First-principles data

Task: estimate the DFT (PBEsol) result for Sr4PSbICl in P2/m (remark: doubtful: the cell and its end members may not have kept one structure).
Answer: ΔH_mix relative to Sr₄PSbI₂ (P2/m) and Sr₄PSbCl₂ (P2/m) 32.80 meV/atom

Task: estimate the DFT (r2SCAN) result for Sb substituting for Si (site 3 of 5) in monoclinic Nb₄Ti₄Si₅Ge₃ in Pm, No. 6 (1 in 10).
Answer: DOS near EF (about ±0.4 eV) 0.504 states/eV per atom

Task: estimate the hybrid DFT (HSE06) result for monoclinic NiPt₂Zr₃ in P2₁/m, No. 11 (remark: doubtful: it includes the strain energy of another functional's geometry).
Answer: ΔEf -0.98 eV per atom

Task: estimate the WC result for tetragonal ordered Cs₀.₈K₀.₂Au in P4/mmm, No. 123 (remark: without LO-TO splitting).
Answer: highest-frequency Γ mode without LO–TO splitting 135 1/cm